Simulation summary

Calculations on AlOs6Sc4Si (P-3m1) with r²SCAN yield a density of 11.70 g cm⁻³, an energy above the convex hull of competing phases of 72 meV per atom, an atomisation energy per atom of 6.61 eV/atom and a density of states at the Fermi level of 0.90 per eV per atom.
With r²SCAN, we obtain for Zn4Au3Rb3 (P-3m1) a density of 6.21 g cm⁻³, an energy above the convex hull of competing phases of 17 meV per atom and a density of states at the Fermi level of 0.27 per eV per atom.
With r²SCAN, we obtain for Bi2TeS2 (R3m) a density of 6.76 g cm⁻³, an energy above the convex hull of competing phases of 19 meV per atom and an atomisation energy per atom of 2.91 eV/atom.
Calculations on Rb3K3BaHfNb6O21 (P1) with r²SCAN yield a density of 5.57 g cm⁻³, an energy above the convex hull of competing phases of 13 meV per atom and an atomisation energy per atom of 6.06 eV/atom.
With r²SCAN, we obtain for Sc2Pt2GeTe (I-42d) a density of 9.16 g cm⁻³, an energy above the convex hull of competing phases of 39 meV per atom and an atomisation energy per atom of 5.45 eV/atom.
With rev-vdW-DF2, we obtain for TiMg2S4 (Cmmm) a density of 2.77 g cm⁻³ and an energy above the convex hull of competing phases of 45 meV per atom.
Calculations on high-pressure orthorhombic iron tetraphosphide with r²SCAN yield a density of 4.24 g cm⁻³, an energy above the convex hull of competing phases of 27 meV per atom and an atomisation energy per atom of 3.97 eV/atom. In the lab, it shows a density of 4.22 g/cm³ (orthorhombic high-pressure (p), 298 K, X-ray density).
Calculations on Na2GeS3 (P21/c) with r²SCAN yield a density of 2.55 g cm⁻³, an energy above the convex hull of competing phases of -10 meV per atom and an atomisation energy per atom of 3.47 eV/atom. Measurements on Na2GeS3 (P21/c) find a density of 2.51 g/cm³ (monoclinic).
With r2SCAN+rVV10, we obtain for InZn2OF5 (Pmn21) a density of 5.42 g cm⁻³, an energy above the convex hull of competing phases of 51 meV per atom and an atomisation energy per atom of 3.96 eV/atom.
Calculations on V5MnO12 (C2/m) with r2SCAN+U yield a density of 3.98 g cm⁻³ and an energy above the convex hull of competing phases of 35 meV per atom.
With r2SCAN+rVV10, we obtain for ordered Hf0.5Zr0.5S3 (Pm) a density of 4.64 g cm⁻³, an energy above the convex hull of competing phases of 0 meV per atom and an atomisation energy per atom of 5.31 eV/atom.
With r2SCAN+rVV10, we obtain for ordered CdSe1.5S0.5 (Cm) a density of 5.58 g cm⁻³, an energy above the convex hull of competing phases of 106 meV per atom and an atomisation energy per atom of 2.70 eV/atom.
With r2SCAN+U, we obtain for tetragonal Cu3YBa2O6 a density of 6.12 g cm⁻³ and an energy above the convex hull of competing phases of -10 meV per atom. In the lab, it shows a density of 6.19 g/cm³ (tetragonal oxygen-defect perovskite, single crystal, X-ray density from cell, single-crystal X-ray diffraction).
With r²SCAN, we obtain for BaMgTaN3 (Cmcm) a density of 7.26 g cm⁻³, an energy above the convex hull of competing phases of 3 meV per atom and an atomisation energy per atom of 5.65 eV/atom.
With r²SCAN, we obtain for CdAgPtRhMg4 (P4/mmm) a density of 7.59 g cm⁻³, an energy above the convex hull of competing phases of 28 meV per atom, an atomisation energy per atom of 3.18 eV/atom and a density of states at the Fermi level of 0.34 per eV per atom.
Calculations on LiBa2InTe3 (P3m1) with r2SCAN+rVV10 yield a density of 4.82 g cm⁻³, an energy above the convex hull of competing phases of 97 meV per atom and an atomisation energy per atom of 3.74 eV/atom.
Calculations on sodium sulfite (P-3) with optB86b-vdW yield a density of 2.65 g cm⁻³ and an energy above the convex hull of competing phases of 30 meV per atom. Experimentally, it has a density of 2.63 g/cm³ (288 to 298 K).
With r2SCAN+rVV10, we obtain for Y4Bi3Te3 (P4mm) a density of 7.47 g cm⁻³, an energy above the convex hull of competing phases of 36 meV per atom, an atomisation energy per atom of 4.52 eV/atom and a density of states at the Fermi level of 0.30 per eV per atom.
With r2SCAN+rVV10, we obtain for ZnAgPSe4 (I-4) a density of 4.94 g cm⁻³, an energy above the convex hull of competing phases of 21 meV per atom and an atomisation energy per atom of 3.05 eV/atom.
Calculations on Mg2CuSe6 (P21/c) with r2SCAN+rVV10 yield a density of 5.06 g cm⁻³, an energy above the convex hull of competing phases of 52 meV per atom, an atomisation energy per atom of 3.33 eV/atom and a density of states at the Fermi level of 0.37 per eV per atom.
With r²SCAN, we obtain for Fe6GeTe6S2 (C222) a density of 5.26 g cm⁻³, an atomisation energy per atom of 3.64 eV/atom and a density of states at the Fermi level of 0.057 per eV per atom.
Calculations on Mo6ZrS8 (P-1) with r²SCAN yield a density of 5.34 g cm⁻³, an energy above the convex hull of competing phases of -36 meV per atom and an atomisation energy per atom of 5.19 eV/atom.
With r²SCAN, we obtain for Mo3LuLiO8 (P63mc) a density of 6.60 g cm⁻³, an energy above the convex hull of competing phases of -6 meV per atom and an atomisation energy per atom of 5.99 eV/atom.
Calculations on ScGa3N4 (Cm) with r²SCAN yield a density of 5.29 g cm⁻³, an energy above the convex hull of competing phases of 133 meV per atom and an atomisation energy per atom of 4.84 eV/atom.
Calculations on Be3As2 (I41/acd) (no spin) with r²SCAN yield a density of 3.96 g cm⁻³ and an atomisation energy per atom of 3.60 eV/atom.
With r2SCAN+rVV10, we obtain for K(BF4)Xe2 (I-4) a density of 2.79 g cm⁻³, an energy above the convex hull of competing phases of 88 meV per atom and an atomisation energy per atom of 3.74 eV/atom.
With r2SCAN+U, we obtain for ordered NiTa0.25Nb0.75SbO6 (P2) a density of 6.38 g cm⁻³ and an energy above the convex hull of competing phases of 24 meV per atom.
Calculations on HfMgH4 (R3m) with r²SCAN yield a density of 6.67 g cm⁻³, an energy above the convex hull of competing phases of 19 meV per atom, an atomisation energy per atom of 3.33 eV/atom and a density of states at the Fermi level of 0.09 per eV per atom.
Calculations on Hg7Rb2S8 (P-3m1) with r2SCAN+rVV10 yield a density of 6.83 g cm⁻³, an energy above the convex hull of competing phases of 63 meV per atom and an atomisation energy per atom of 2.28 eV/atom.
Calculations on Pt2InBi (P-6m2) with r²SCAN yield a density of 13.75 g cm⁻³, an energy above the convex hull of competing phases of 10 meV per atom, an atomisation energy per atom of 4.47 eV/atom and a density of states at the Fermi level of 0.40 per eV per atom.
Calculations on Ir3Sr2O8 (C2/m) with r²SCAN yield a density of 8.02 g cm⁻³, an energy above the convex hull of competing phases of 28 meV per atom and an atomisation energy per atom of 5.28 eV/atom.
With r²SCAN, we obtain for Hf2MgN3 (P-3m1) a density of 10.35 g cm⁻³, an energy above the convex hull of competing phases of 38 meV per atom, an atomisation energy per atom of 6.54 eV/atom and a density of states at the Fermi level of 0.16 per eV per atom.